{"compound": "wurtzite GaN", "system": "aluminum interstitial (Al_i), net charge +3 e", "method": "DFT-PBEsol", "aluminum–nitrogen distance for the 3 closest nitrogen neighbors [Å]": 1.89, "spring constant along the Al–N axis for each of the 3 nearest N atoms [eV/Å²]": 8.5, "aluminum–gallium distance for the 3 closest gallium neighbors [Å]": 2.42, "spring constant along the Al–Ga axis for each of the 3 nearest Ga atoms [eV/Å²]": 8.4, "distance from Al to each of its 4th through 6th closest N neighbors [Å]": 2.49, "bond-stretching force constant k between Al and its 4th through 6th closest N atoms [eV/Å²]": -2.2}
{"compound": "MoSi2", "space_group": "I4/mmm, tetragonal", "system": "free-standing (101) slab, 1.78 nm thick,, atomic layers: 18, termination: Si on Mo (both surfaces), as-cut outer layer spacing: 0.99 Å", "method": "RPBE on rescaled r2SCAN geometries", "remark": "not checked against measurements", "E − E_bulk per atom at 0 K [eV atom⁻¹]": 0.194, "excess energy per unit nominal surface area at 0 K [J/m2]": 2.04}
{"compound": "the gas-phase dissociative electron attachment e⁻ + WHF3 → WF3⁻ + H", "method": "r2SCAN-D4//ωB97X-D3(BJ)", "remark": "not checked against measurements", "0 K thermochemical threshold energy [eV]": 1.75}
{"compound": "(CH3)3CN-precovered Mo(110) (2.9 (CH3)3CN per nm²) with adsorbed BH3", "system": "slab cell with a surface area of 1.75 nm²", "method": "r2SCAN+rVV10//rev-vdW-DF2", "remark": "the same calculation in rev-vdW-DF2 missed its lab check on clean surfaces", "adsorption energy (negative values indicate binding) [eV]": -3.11}
{"compound": "gaseous Ta(OMe)⁻", "system": "anion of: methoxotantalum", "method": "ωB97M-V//ωB97X-D3(BJ)", "2S+1 (ground state)": 4}
{"compound": "substitutional Ga at the Si site 4.9 Å below the Ni/Si-terminated NiSi(111) surface", "system": "c > a > b cell setting", "method": "RPBE on rescaled rev-vdW-DF2 geometries", "remark": "the same calculation in rev-vdW-DF2 missed its lab check on pure metals", "E_subst for Ga replacing Si, with μ(Ga) = E(GaH3, gas) − (3/2)E(H2, gas) and μ(Si) = E(solid Si) per atom [eV]": -0.90}
{"compound": "Pmmn Cu3Al(100) with one adsorbed O atom per cell", "system": "92 Å² surface cell, with the a axis shorter than b", "method": "r2SCAN + Boltzmann transport", "remark": "this method missed its lab check on pure metals", "1 − p, with p the Fuchs specularity parameter (0 for specular reflection)": 0.440, "dρ/d(1/t) per surface in the thick-film limit, averaged over transport directions [μΩ cm nm]": 7.36, "surface-scattering contribution to the resistivity–thickness product per surface, thick-film limit, current along [001] [μΩ cm nm]": 6.61, "surface-scattering contribution to the resistivity–thickness product per surface, thick-film limit, current along [010] [μΩ cm nm]": 8.12, "diffuse scattering cross-section per defect, σ_diff [Å²]": 30.8, "defect contribution to resistivity times film thickness, relative to the clean surface and normalized to 1 defect/nm² [μΩ cm nm]": 5.15}
{"compound": "an O vacancy with added NH near the interface of amorphous HfO2 on amorphous InGaZn4O7", "system": "0.6 Å into the amorphous InGaZn4O7 from interface 1", "method": "TASK", "remark": "one site in one model; the glass itself may hold the carrier; the passivant doesn't stay bonded at the defect; the same calculation in HSE06 missed its lab check", "ε(+3/0) − E_VBM, a-InGaZn4O7 [eV]": 0.38}
{"compound": "Ru", "space_group": "P63/mmc", "system": "free-standing 0.95 nm thick (11-20) film, 7 atomic layers, 300 K, current along [1-100]", "method": "RPBE on rescaled r2SCAN geometries", "remark": "not checked against measurements; functionals differ widely on its moments", "G_ball/W (ΔE_F = -0.2 eV) [G₀/nm]": 9.49, "G_ball/W (ΔE_F = -0.1 eV) [G₀/nm]": 9.87, "G_ball/W (ΔE_F = +0.1 eV) [G₀/nm]": 10.1, "G_ball/W (ΔE_F = +0.2 eV) [G₀/nm]": 10.1}
{"compound": "Al", "space_group": "Fm-3m, cubic", "system": "unsupported nanowire of diameter 1 nm with its axis along [110], made, periodic cell containing 14 atoms", "method": "RPBE on rescaled r2SCAN geometries", "density of states at the Fermi level [states/(eV atom)]": 0.611}
{"compound": "interstitial oxygen in amorphous InGaZnO4 quenched at 270 K/ps", "method": "DFT-HSE06", "remark": "a learned potential made the glass; not checked against measurements, and a related check on crystals missed", "site-to-site variation (standard deviation) of the 0/-2 defect level [eV]": 0.15, "width (standard deviation) of the distribution over sites of VBM-referenced (0/-2) transition levels [eV]": 0.19}
{"compound": "amorphous Si3N4 bearing 4.3 NH2 groups and 4.3 NH groups per square nanometer", "system": "surface N atom (bonded to H and 2 Si, and to Hf of the adsorbate; donating an H bond to N; 0.9 Å below the adsorbate-free surface's top heavy atom) beside reacted HfBr4 (split into Br3Hf (on N) and Br (on Si)), coverage = 0.86/nm2", "method": "r2SCAN+rVV10", "remark": "one small patch, and a learned potential made the glass; the surface is metastable, as it has a lower form; other products may be lower", "N–H bond length [Å]": 1.03, "smallest bond length d(N–Si) [Å]": 1.77, "length of the longest nitrogen–silicon bond [Å]": 1.84, "N–Hf(ads) bond length [Å]": 2.16, "donated H-bond length (H···N) [Å]": 2.37}